DFT results

- clean surface of InGaZnO$_{4}$ in the amorphous phase, surface Zn atom (bonded to 3 O, and to Cl of the adsorbate; 1.7 Å below the adsorbate-free surface's top heavy atom) beside intact adsorbed ZrCl4, coverage 0.86 per nm²: HSE06 ΔSCF on r2SCAN+rVV10 geometries (remark: its lab check passed, but had no case like this; one small patch, and a learned potential made the glass) Zn 2p3/2 chemical shift referenced to the substrate's own Zn 2p3/2 line 0.58 eV
- bare wurtzite ZnO(10-10) surface, surface Zn atom (bonded to 3 O, and to N of the adsorbate; level with the adsorbate-free surface's top heavy atom; Zn-O 1.94 to 2.06 Å, Zn-adsorbate N 2.03 Å) beside the adsorbed product of the step Hf(NMe2)4 → Hf(NMe2)3* + NMe2*, coverage 0.75 per nm²: HSE06 ΔSCF on r2SCAN+rVV10 geometries (remark: its lab check passed, but had no case like this; the product may have lower forms) Zn 2p3/2 chemical shift referenced to the substrate's own Zn 2p3/2 line 0.47 eV
- clean (110) surface of NiAl, Zn atom (bonded to 2 C, and to 2 Al of the surface) of intact adsorbed ZnMe2, coverage 1.08 per nm²: r2SCAN ΔSCF on r2SCAN+rVV10 geometries (remark: not checked against measurements; at best metastable, as a reacted form is lower) core-level Zn 2p3/2 binding-energy shift (relative to Zn bonded to 2 C in gaseous ZnMe2, after adding the adsorbate-free surface's work function) -2.67 eV, initial-state part of the Zn 2p3/2 shift (relative to Zn bonded to 2 C in gaseous ZnMe2, after adding the adsorbate-free surface's work function) 0.59 eV, final-state (screening) part of the Zn 2p3/2 shift (relative to Zn bonded to 2 C in gaseous ZnMe2, after adding the adsorbate-free surface's work function) -3.26 eV